| Formula | Space group | System | Theory | Remark | Surface energy [J/m²] |
|---|---|---|---|---|---|
| Al2Ca4N | I41/amd, tetragonal | (110) slab, 6.8 Å thick film | GGA-PBEsol | - | 0.98 |
| HfCrN | P4/nmm | (100) surface, 6.2 Å film | SevenNet-0 (machine-learned potential) | - | 2.06 |
| Sr2LaTe3 | P-3m1 | (11-20) surface, 9.2 Å film | vdW-DF | doubtful: it includes the strain energy of another functional's geometry | 0.69 |
| Cs2HgF6 | Fm-3m | (110) surface, 6.4 Å film | SevenNet-0 (machine-learned potential) | - | 0.08 |
| InAgAu2 | I-4m2, tetragonal | (100) slab, 8.2 Å thick film | PET-OMAD-S (machine-learned potential) | - | 1.03 |
| Ni5Mo | P-62m, hexagonal | (10-10) slab, 15.1 Å thick film | PET-OMat-S (machine-learned potential) | - | 2.44 |
| CuYSb2 | P4/nmm, tetragonal | (100) slab, 4.3 Å thick film | HSE | doubtful: it includes the strain energy of another functional's geometry | 0.77 |
| NiAl3 (nickel trialuminide) | Pnma, orthorhombic | (001) slab, 9.6 Å thick film | GGA-PBEsol | - | 1.49 |
| NP-SnPdLa | - | (001) slab, 7.9 Å thick film | PET-OMAD-S (machine-learned potential) | - | 1.13 |
| AgAuLaGe2 | I-4m2, tetragonal | (100) slab, 8.7 Å thick film | GGA-PBEsol | - | 1.24 |
| Sn2Pd8Pt | Immm, orthorhombic | (001) slab, 17.8 Å thick film | GGA-PBEsol | - | 1.60 |
| Ba2AuCuAs2 | P-6m2 | (11-20) surface, 6.6 Å film | SG4 | doubtful: it includes the strain energy of another functional's geometry | 0.76 |